[DFT-HSE06] Si3N4 layer on the (001) surface of silicon, N atom (bonded to 1 H at 1.02 Å and 2 Si at 1.72 to 1.74 Å; bonded to the added H; 0.1 Å into the amorphous Si3N4 from the interface) at interstitial H (charge +1; 0.9 Å into the amorphous Si3N4 from the interface) in a stack (remark: one small model of the interface; a bond of the stack has broken): IAO partial charge on N in the ground state = -1.03 e
[DFT-HSE06] non-crystalline HfO2 layer over a non-crystalline InGa3Zn2O8 underlayer, added N atom (bonded to 1 Ga at 1.87 Å and 2 Hf at 1.98 to 2.06 Å; 0.8 Å into the amorphous HfO2 from the interface) at an O vacancy with 2 N in place of 2 O beside it (charge 0; 0.2 Å into the amorphous InGa3Zn2O8 from the interface) in a stack (remark: one small model of the interface; includes a wider rearrangement of the stack; atoms move off their sites): IAO partial charge on N in the ground state = -0.88 e
[DFT-HSE06] Al0.25Ga0.75N capped with SiO2 on its polar surfaces, N atom (bonded to 1 H at 1.02 Å and 3 Ga at 1.92 to 1.93 Å; 0.5 Å from the defect's centre; 0.9 Å into the Al0.25Ga0.75N from the interface at the N face (000-1) of Al0.25Ga0.75N) at an N dangling bond (backed by three Ga) with added H (charge +1; spin moment 1 μB; 0.4 Å into the Al0.25Ga0.75N from the interface at the N face (000-1) of Al0.25Ga0.75N) in a stack (remark: one small model of the interface; its carriers may lie in a trap of the stack's own): IAO partial charge on N in the ground state = -0.82 e